We ran transition-state theory on rev-vdW-DF2//r2SCAN+rVV10 (no better than guessing on published processes) on the initial uptake of Mo(C6H6)2 after the inhibitor aniline (100 Pa; a full layer wherever it stays) on bare Mo(110) vs. a-SiO2 (4.1 OH/nm²) (10 Pa precursor partial pressure) (remark: this method missed its lab check on sticking probabilities; first steps on ideal surfaces, not a film's selectivity; one patch of a glass that a learned potential made; the limits are for a further step that takes 1 s or no time; the slab has a lower form; this approach missed its lab check on selectivity; uptake on Mo(110) is rough; uptake on SiO2 may be too low) and found that its lower bound on the base-10 logarithm of the uptake rate on Mo(110) relative to SiO2 at 150 °C is -15.5, its lower bound on the base-10 logarithm of the uptake rate on Mo(110) relative to SiO2 at 250 °C is -12.6, its lower bound on the base-10 logarithm of the uptake rate on Mo(110) relative to SiO2 at 350 °C is -10.6, its upper end of the range of log10(rate on Mo(110) / rate on SiO2) for uptake at 150 °C is -12.0, its upper end of the range of log10(rate on Mo(110) / rate on SiO2) for uptake at 250 °C is -7.2 and its upper end of the range of log10(rate on Mo(110) / rate on SiO2) for uptake at 350 °C is -3.9.